Formula  Functional  Result
RbLaS₂(101̄4) (R3̄m)/BeSe(110) (F4̄3m)  r²SCAN+rVV10 with HSE06 band edges  hole barrier from RbLaS₂ into BeSe 0.23 eV; electron barrier from BeSe into RbLaS₂ 0.32 eV
SiO₂(100) (P4₁2₁2)/AlP(110) (F4̄3m)  r²SCAN+rVV10 with HSE06 band edges  hole barrier from SiO₂ into AlP -3.13 eV; electron barrier from AlP into SiO₂ 2.16 eV